Ga2Al2CaO7 (space group P-1)
functional: SCAN
remark: doubtful: it includes the strain energy of another functional's geometry
E_mix (ref. CaGa4O7 and CaAl4O7, both C2/c): 3.534 meV per atom